Computed values

## CuCrS2 in R3m, neutral Cu-on-S antisite (4-fold site), 28-atom cell, from the pure elements
PET-OMat-S (machine-learned potential) results
formation energy E_f: 3.83 eV